Crystal & Space group & System & observed & Theory & Result \\
\hline
Cd2Ni3Co3C2 & #47 & - & - & DFT-PBE & average DOS within approximately ±0.2 eV of the Fermi level 0.665 states/eV per atom \\
NiCo2Ge6 & #164 & in the Co2NiSi6 lattice & - & DFT-PBEsol & average DOS within approximately ±0.2 eV of the Fermi level 0.230 states/eV per atom \\
MoTaN2 & #44 & - & - & DFT-PBEsol & average DOS within approximately ±0.2 eV of the Fermi level 0.394 states/eV per atom \\
NaCd2 & #194 & at 6 GPa & - & DFT-r2SCAN & average DOS within approximately ±0.2 eV of the Fermi level 0.281 states/eV per atom \\
Y2La2Si3 & #187 & at 3 GPa & - & DFT-r2SCAN & average DOS within approximately ±0.2 eV of the Fermi level 0.912 states/eV per atom \\
Ru2WZr3Si3 & #38 & (001) plane strained biaxially by +3% & - & DFT (LDA) & average DOS within approximately ±0.2 eV of the Fermi level 0.435 states/eV per atom \\
rock-salt NdSe & Fm-3m & - & ordered moment 1.57 μB (cubic, for Nd, 4.2 K) & DFT-r2SCAN & average DOS within approximately ±0.2 eV of the Fermi level 1.484 states/eV per atom; Fermi velocity averaged over the Fermi surface 1.855 10⁵ m/s; spin polarization near the Fermi level 79.86 %; largest local spin magnetic moment μ_spin 3.380 μB \\
Al2CuCGe & #156 & - & - & DFT-PBEsol & average DOS within approximately ±0.2 eV of the Fermi level 0.251 states/eV per atom \\
WAs & I41md & - & - & DFT-PBE & average DOS within approximately ±0.2 eV of the Fermi level 0.616 states/eV per atom; Fermi velocity averaged over the Fermi surface 4.194 10⁵ m/s \\
ordered HfTa0.5Nb0.5C2 & #12 & biaxially strained by -1.5% in the (001) plane, cell otherwise fixed & - & DFT-PBE & average DOS within approximately ±0.2 eV of the Fermi level 0.288 states/eV per atom; strain energy per atom 12.24 meV/atom; average in-plane stress (σ_xx + σ_yy)/2 (tensile > 0) -11.39 GPa \\
B2 AuCd & Pm-3m & +1.6% biaxial strain in the (001) plane & - & LDA+SOC & average DOS within approximately ±0.2 eV of the Fermi level 0.243 states/eV per atom; Fermi velocity averaged over the Fermi surface 14.71 10⁵ m/s \\
SnGaAg6 & #25 & (001) plane strained biaxially by +1.5% & - & DFT (LDA) & average DOS within approximately ±0.2 eV of the Fermi level 0.274 states/eV per atom \\
InGaBi2 & R3m & -0.8% biaxial strain in the (0001) plane & - & DFT (LDA) & average DOS within approximately ±0.2 eV of the Fermi level 0.119 states/eV per atom; strain energy per atom 1.082 meV/atom; average in-plane stress (σ_xx + σ_yy)/2 (tensile > 0) -0.644 GPa \\
Pb2SnCGe2 & #156 & - & - & DFT-PBE & average DOS within approximately ±0.2 eV of the Fermi level 0.228 states/eV per atom \\
ordered Si0.5Sn0.5 & #119 & - & - & DFT-PBE & average DOS within approximately ±0.2 eV of the Fermi level 0.415 states/eV per atom; Fermi velocity averaged over the Fermi surface 12.18 10⁵ m/s \\
NbW3 & P2/m & - & - & DFT-PBE & average DOS within approximately ±0.2 eV of the Fermi level 0.379 states/eV per atom; Fermi velocity averaged over the Fermi surface 7.598 10⁵ m/s \\
CuMgNCl & #119 & - & - & DFT-PBE & average DOS within approximately ±0.2 eV of the Fermi level 0.757 states/eV per atom \\
TaMoS4 & #187 & - & - & DFT-r2SCAN & average DOS within approximately ±0.2 eV of the Fermi level 0.376 states/eV per atom \\
NiCo2Mo & #25 & in the MnCo2Ni lattice & - & RPBE & average DOS within approximately ±0.2 eV of the Fermi level 1.133 states/eV per atom; Fermi velocity averaged over the Fermi surface 2.538 10⁵ m/s; spin polarization near the Fermi level -19.00 %; largest local spin magnetic moment μ_spin 1.213 μB \\
HfNbSTe3 & #156 & - & - & r2SCAN+rVV10 & average DOS within approximately ±0.2 eV of the Fermi level 0.507 states/eV per atom \\
Pd2Si & #194 & - & - & DFT-PBEsol & average DOS within approximately ±0.2 eV of the Fermi level 0.459 states/eV per atom \\
CoRuB2 & #119 & - & - & DFT-PBE & average DOS within approximately ±0.2 eV of the Fermi level 0.514 states/eV per atom \\
TaZrC2 & #166 & - & - & DFT-PBEsol & average DOS within approximately ±0.2 eV of the Fermi level 0.284 states/eV per atom; Fermi velocity averaged over the Fermi surface 7.256 10⁵ m/s \\
TaP & #225 & - & - & WC & average DOS within approximately ±0.2 eV of the Fermi level 0.684 states/eV per atom; Fermi velocity averaged over the Fermi surface 7.179 10⁵ m/s; E − E(WC-type) 527.5 meV/atom \\
PbSnSbCl & Amm2 & - & - & DFT-PBEsol & average DOS within approximately ±0.2 eV of the Fermi level 0.328 states/eV per atom; Fermi velocity averaged over the Fermi surface 7.044 10⁵ m/s \\
face-centered cubic Ir & - & - & - & rSCAN & average DOS within approximately ±0.2 eV of the Fermi level 0.888 states/eV per atom; Fermi velocity averaged over the Fermi surface 8.123 10⁵ m/s \\
AgAu2In & F-43m & - & - & PBE+D3(BJ) & average DOS within approximately ±0.2 eV of the Fermi level 0.270 states/eV per atom; Fermi velocity averaged over the Fermi surface 13.19 10⁵ m/s \\
VCr5Co4 & P4/mmm & - & - & DFT-PBEsol & average DOS within approximately ±0.2 eV of the Fermi level 0.929 states/eV per atom; spin polarization near the Fermi level 53.90 %; largest local spin magnetic moment μ_spin 1.662 μB \\
Ga2PtIrSc4 & #166 & biaxially strained by +1.6% in the (0001) plane, cell otherwise fixed & - & AM05 & average DOS within approximately ±0.2 eV of the Fermi level 0.499 states/eV per atom \\
VTaCSi & #160 & - & - & DFT-PBEsol & average DOS within approximately ±0.2 eV of the Fermi level 0.902 states/eV per atom \\
Sn4As & I4/mmm & on the lattice of Bi4As & - & DFT-PBE & average DOS within approximately ±0.2 eV of the Fermi level 0.593 states/eV per atom \\
NbSSe & P-3m1 & - & - & optB86b-vdW & average DOS within approximately ±0.2 eV of the Fermi level 0.908 states/eV per atom \\